Simulation summary

crystal, system, theory, remark, PE vs. resting slab + distant projectile [eV]
Si(100)-(2×1):Cl with one Cl per dimer Si atom, "one impact of a neutral 50 eV Ar atom, incident along the normal, on a line that passes 1.91 Å from Si 1.2 Å below the top and 0.14 Å from Si 2.5 Å below the top, slab at 0 K, at the moment of the greatest force on the projectile", RPBE on r²SCAN geometries, "not checked against measurements; one trajectory, not a mean", 25.09
Pt(111) without adsorbates, "one impact of a neutral 6.8 eV Xe atom, snapshot at maximum force on the projectile, 45° off normal, 0 K slab, initial line of flight 1.72 and 1.99 Å from two outermost-layer Pt atoms", RPBE on r²SCAN geometries, "not checked against measurements; one trajectory, not a mean", 2.87
clean monoclinic HfO2(-111) surface, "one impact of a neutral 5 eV O atom, incident along the normal, aimed at a point 0.1 Å from the highest Hf atom, on a line that passes 1.69 Å from O at the top and 0.10 Å from Hf 0.9 Å below the top, slab at 0 K, at the moment of the greatest force on the projectile", r²SCAN+rVV10 on r²SCAN geometries, "not checked against measurements; one trajectory, not a mean", 3.87
bare W(110), "one impact of a neutral 5 eV H atom, incident along the normal, aimed at a point 0.1 Å from the highest W atom, on a line that passes 0.10 Å from W at the top and 1.48 Å from W 2.1 Å below the top, slab at 0 K, at the moment of the greatest force on the projectile", PBEsol on r²SCAN geometries, "not checked against measurements; one trajectory, not a mean; leaves out the loss to the electrons, which may be larger", 4.95